DFT results

Task: estimate the LAK on r2SCAN geometries result for SiGe (F-43m) with Mn on 3.12% of the Si sites (7.3×10²⁰ cm⁻³) (ordered alloy, periodic array of neutral dopants, at the undoped r2SCAN lattice, no spin-orbit coupling) (remark: not checked against measurements; its carriers are neither clearly free nor bound).
Answer: shift of the conduction band edge on doping (aligned at the host's cores) 0.048 eV, spectral weight kept by the conduction band edge 90 %, share of the conduction band edge on Mn 7.7 % and spin splitting of the conduction band edge (minority minus majority) -0.079 eV

Task: estimate the r2SCAN result for Ge (Fd-3m) with O on 0.781% of the Ge sites (3.4×10²⁰ cm⁻³) (periodic array of neutral dopants, at the undoped r2SCAN lattice, site symmetry mm2, no spin-orbit coupling, conduction band edge taken at L) (remark: not checked against measurements; another form is close in energy, and other methods may prefer it; its carriers are neither clearly free nor bound).
Answer: shift of the conduction band edge on doping (aligned at the host's cores) 0.030 eV, spectral weight kept by the conduction band edge 86 % and share of the conduction band edge on O 0.2 %